Simulation summary

Within transition-state theory on r2SCAN+rVV10, one Kr atom in TiSi₂O₆ with an amorphous structure (at one cell's bottleneck, in a ring of 4 Ti, 4 Si and 8 O atoms, centred 1.81 Å from the nearest atom of the undisturbed glass, closest contact Kr to O 2.78 Å) (remark: not checked against measurements; a learned potential made the glass; bonds of the glass change; uncertain by an order of magnitude or more; a real film may be far more permeable) is found to have a log10 of the permeability in mol/(m s Pa) (that cell's, dilute gas, 25 °C) of -48.6, a log10 of the permeability in mol/(m s Pa) (that cell's, dilute gas, 200 °C) of -35.9, a log10 of the permeability in mol/(m s Pa) (that cell's, dilute gas, 400 °C) of -29.5 and a log10 of the permeability in mol/(m s Pa) (that cell's, dilute gas, 900 °C) of -23.0.